{"formula": "BS3Y4", "sg": "Cmmm, No. 65", "xc": "DFT-PBEsol", "shear modulus [GPa]": 63, "Young's modulus [GPa]": 154}
{"formula": "potassium iron vanadium oxide (K2FeV2O7)", "sg": "P-42_1m, No. 113", "xc": "r2SCAN+U", "shear modulus [GPa]": 18, "Young's modulus [GPa]": 46}
{"formula": "BePt4S5", "sg": "I-4m2", "xc": "DFT-HSE06", "computed band gap [eV]": 2.01}
{"formula": "RaGeO3", "sg": "P212121", "xc": "DFT-r2SCAN", "net magnetic moment [μB/atom]": 0.00}